DFT results

PBEsol predicts that CuGaMgTe3 (No. 8) has an average volume per atom of 29 A^3/atom. TM predicts that InPo2Y (No. 166) has an average volume per atom of 34 A^3/atom. r2SCAN+rVV10 gives S4Sn2Te2Zr (No. 164) (uniaxial strain ε = -0.75% along [11-20]) an average volume per atom of 26 A^3/atom. PBEsol gives Ti2Nb2C3 (R-3m) an average volume per atom of 12 A^3/atom. r2SCAN gives Ba3In2Se6 (No. 139) an average volume per atom of 32 A^3/atom. MS0 gives In2Ga2P3As (R3m) an average volume per atom of 24 A^3/atom. r2SCAN predicts that Cd5Se4Te (No. 71) has an average volume per atom of 24 A^3/atom. r2SCAN gives C3NbSi2 (No. 156) (at 6 GPa) an average volume per atom of 11 A^3/atom.